DFT results

Formula & Space group & System & Functional & Remark & Result \\
\hline
gas-phase dissociative ionization e⁻ + Ge(NMe2)4 → Ge(NMe2)3⁺ + NMe2 + 2 e⁻ & - & - & r2SCAN-D4//ωB97X-D3(BJ) & not checked against measurements & thermochemical onset at 0 K 8.43 eV \\
SiO2 (amorphous, OH-terminated, rearranged) with F substituted for OH at an areal density of 0.7 nm⁻² & - & reaction OH(surface) + 1/2 F2(g) → F(surface) + 1/2 O2(g) + 1/2 H2(g), 1.45 nm² cell & HSE06//r2SCAN+rVV10 & not checked against measurements; one patch of a glass that a learned potential made & mean energy of reaction for building up this coverage from zero -0.67 eV \\
CH3C(O)N adsorbed on the Cu(111) surface & - & - & r2SCAN+rVV10//rev-vdW-DF2 & the same calculation in rev-vdW-DF2 missed its lab check & formation energy referenced to gas-phase CH4, NH3, H2O and H2 2.79 eV \\
amorphous indium zinc oxide with an atomic In:Zn ratio of 2:1 & - & Zn atom (bonded to 4 O at 1.95 to 2.04 Å), defect-free, quenched sample 1 & HSE06 on r2SCAN geometries & such values missed their lab check; a learned potential made the glass; the sign means little, as η is near 1 & zinc-67 quadrupolar coupling C_Q -15.0 MHz \\
breaking of the Si-O bond by H2O attack on Si(CH3)(OH)2-OSiH3 (a molecular model of low-k organosilicate) in aqueous media & - & 3 further explicit waters, in pure water, associative path & ωB97M-V/SMD//B3LYP-D4 & this method missed its lab check; in ωB97M-V/SMD it lies below a neighboring minimum, so is no barrier from that side & Gibbs activation energy ΔG‡ of TS1 measured from the separate reactants (2 H transfers with formation of the Si-O bond, 25 °C) 103.7 kJ/mol; free energy of the second transition state (Si–O bond breaking and hydrogen transfer) with respect to the isolated reactants at 25 °C 102.2 kJ/mol \\
CaF2 & Fm-3m & fluorite-type structure, in tension along [111], other stresses relaxed & PBEsol & the same calculation in r2SCAN missed its lab check; in r2SCAN an instability sets in before the peak & ideal tensile strength (first maximum of the true stress) 5.86 GPa \\
Pt(111) without adsorbates & - & one impact of a neutral 6.8 eV Xe atom, incident at 45° from the normal, on a line that passes 0.89 Å from Pt at the top and 1.11 Å from Pt at the top, slab at 0 K, at the moment of the greatest force on the projectile & PBEsol on r2SCAN geometries & not checked against measurements; one trajectory, not a mean & E_pot − E_pot(slab at rest, projectile at ∞) 2.83 eV \\
OH-terminated amorphous HfO2 (6.7 OH nm⁻²) & - & reaction AsH3 → AsH2* + H* (with the H going to the surface's O), 1.19 nm² cell & r2SCAN+rVV10 & one patch of a glass that a learned potential made; other bonds change too & Bader charge of the reacting Hf atom at the transition state 2.67 e; Bader charge of the reacting O atom at the transition state -1.26 e; Bader charge of the reacting As atom at the transition state 0.14 e; Bader charge of the reacting H atom at the transition state 0.33 e \\